{"compound": "Mg/Nb co-doped rocksalt GaN with 8.33% Mg and 4.17% Nb on the cation sites", "system": "stress-free, one quasi-random Ga42Mg4Nb2N48 cell", "method": "r²SCAN", "remark": "the same calculation in r2SCAN+rVV10 missed its lab check", "energy relative to the wurtzite phase [meV per formula unit]": 771.6}
{"compound": "zinc blende Al0.67Sc0.33N with Be on 6.25% of the cation sites and compensating vacancies on 2.08% of the N sites", "system": "stress-free, one quasi-random Al29Sc16Be3N47 cell", "method": "DFT-LDA", "remark": "not checked against measurements", "energy relative to the wurtzite phase [meV per formula unit]": 109.7}
{"compound": "rock salt-type GaN:Lu (4.17% of cations)", "system": "stress-free, one quasi-random Ga46Lu2N48 cell", "method": "GGA-PBEsol", "remark": "the same calculation in r2SCAN+rVV10 missed its lab check", "energy relative to the wurtzite phase [meV per formula unit]": 786.2}
{"compound": "Na/Ga co-doped rocksalt ZnO with 25% Na and 25% Ga on the cation sites", "system": "stress-free, one quasi-random Zn24Na12Ga12O48 cell", "method": "r²SCAN+rVV10", "remark": "this method missed its lab check", "energy relative to the wurtzite phase [meV per formula unit]": -57.6}
{"compound": "Al0.67Sc0.33N:La (2.08 cat%), layered hexagonal structure with the layers fixed flat", "system": "stress-free, one quasi-random Al31Sc16LaN48 cell", "method": "HSE06 on r²SCAN+rVV10 geometries", "remark": "not checked against measurements", "energy relative to the wurtzite phase [meV per formula unit]": 98.4}
{"compound": "layered hexagonal (held flat) GaN", "system": "stress-free", "method": "r²SCAN+rVV10", "remark": "not checked against measurements", "energy relative to the wurtzite phase [meV per formula unit]": 490.2}
{"compound": "layered hexagonal (held flat) GaN with Y on 25% of the cation sites", "system": "stress-free, one quasi-random Ga36Y12N48 cell", "method": "DFT-LDA", "remark": "not checked against measurements", "energy relative to the wurtzite phase [meV per formula unit]": 294.0}
{"compound": "NaCl-type GaN with Ge on 6.25% of cation sites, compensated by 2.08% cation-site vacancies", "system": "stress-free, one quasi-random Ga44Ge3N48 cell", "method": "DFT-LDA", "remark": "the same calculation in r2SCAN+rVV10 missed its lab check", "energy relative to the wurtzite phase [meV per formula unit]": 805.1}
{"compound": "GaN:Er (50 cat%), layered hexagonal structure with the layers fixed flat", "system": "stress-free, one quasi-random Ga24Er24N48 cell", "method": "DFT-LDA", "remark": "not checked against measurements", "energy relative to the wurtzite phase [meV per formula unit]": 126.3}
{"compound": "cubic zincblende Al0.83Sc0.17N having O on 6.25% of its anion sites and compensating vacancies on 2.08% of its cation sites", "system": "stress-free, one quasi-random Al39Sc8N45O3 cell", "method": "DFT-LDA", "remark": "not checked against measurements", "energy relative to the wurtzite phase [meV per formula unit]": 70.0}
{"compound": "rock salt Ga0.75Sc0.25N with compensating vacancies on 2.08% of the cation sites and compensating vacancies on 2.08% of the N sites", "system": "stress-free, one quasi-random Ga35Sc12N47 cell", "method": "GGA-PBEsol", "remark": "the same calculation in r2SCAN+rVV10 missed its lab check", "energy relative to the wurtzite phase [meV per formula unit]": 365.5}
{"compound": "Al0.67Sc0.33N:In (8.33 cat%), layered hexagonal structure with the layers fixed flat", "system": "stress-free, one quasi-random Al28Sc16In4N48 cell", "method": "HSE06 on r²SCAN+rVV10 geometries", "remark": "not checked against measurements", "energy relative to the wurtzite phase [meV per formula unit]": 99.7}